First-principles data

transition-state theory on HSE06-D3(BJ)//r2SCAN+rVV10 predicts that the reaction [C11H19O2]* + RuO4 → [C11H19O2]O2RuO2* at a full inhibitor layer of 2,2,6,6-tetramethyl-3,5-heptanedione (enol) (bound by Hthd + OH* → C11H19O2* + H2O; 1.4 per nm²) on a-SiO2 with a surface OH coverage of 4.1 per nm² (1.45 nm² periodic slab, gas held at 10 Pa) (remark: not checked against measurements; one patch of a glass that a learned potential made; the reference layer relaxed to a lower form; the slab has a lower form; with estimated vibrations) has a Arrhenius activation energy of the reaction from the adsorbed state (250 °C) of 0.58 eV, a log10 of the rate constant of the reaction from the adsorbed state in s⁻¹ (250 °C) of 6.1, a log10 of the reverse rate constant in s⁻¹ (250 °C) of -7.0 and a log10 of the forward rate per site in s⁻¹, ignoring the reverse reaction (250 °C) of -1.6.